Crystal, System, Method, Remark, Result
amorphous SiO2 surface with an F coverage of 4.1 nm⁻², "etch step (*O)2SiF2 + F(g) → (*O)SiF3 + *O• (F• breaking the Si-O back bond, from the Si side), initial bond lengths at one Si site: Si–F 1.56 and 1.58 Å, Si–O 1.60 and 1.61 Å, cell area 1.45 nm²", HSE06-D3(BJ)//r²SCAN+rVV10 with a ωB97M-V cluster correction, "r2SCAN+rVV10 missed its lab check on barriers; one patch of a glass that a learned potential made; one site of one small amorphous model; semilocal DFT tends to lower or remove radicals' barriers; the saddle covers only a later part of the step; the surface is metastable, as it has a lower form", "activation energy from the initial state -0.06 eV; transition state energy with respect to the separated reactants -0.01 eV; maximum energy climb along the reaction path, from any state to a later one 0.08 eV"
Si(110) with a single hydrogen atom chemisorbed on each first-layer silicon atom, "etch step (*Si)(*SiH)2SiH + HBr(g) → (*Si)(*SiH)SiHBr + *SiH2 (HBr breaking the Si-Si chain bond), 1.25 nm² supercell", RPBE//r²SCAN+rVV10, r2SCAN+rVV10 missed its lab check on barriers, activation energy Ea with respect to the adsorbed reactant state 1.69 eV; TS energy relative to isolated reactants 1.74 eV; reverse barrier 1.03 eV; ΔE‡_overall (maximum of Ej − Ei with state j after state i) 1.74 eV